crystal & space group & theory & result \\
\hline
orthorhombic AlBi2Se4 & Pbam, no. 55 & MACE-MPA-0 (machine-learned potential) & G$_{VRH}$ 14.77 GPa; Young's modulus E in the Hill approximation 37.43 GPa; highest Gamma-point phonon wavenumber of the calculated cell 253.2 1/cm; Hill-averaged Poisson ratio 0.267; longitudinal acoustic velocity (polycrystalline average) 2.639 km s⁻¹; v$_{t}$ (polycrystal) 1.487 km s⁻¹ \\
ordered Ba$_{0.5}$Sr$_{0.5}$Ir & Pmc2$_{1}$, no. 26 & PET-OMat-S (machine-learned potential) & G$_{VRH}$ 19.17 GPa; Young's modulus E in the Hill approximation 51.43 GPa; highest Gamma-point phonon wavenumber of the calculated cell 250.3 1/cm; ΔH$_{mix}$ relative to BaIr (Pnma) and SrIr (Pnma) 11.80 meV per atom; Hill-averaged Poisson ratio 0.342; longitudinal acoustic velocity (polycrystalline average) 3.079 km s⁻¹ \\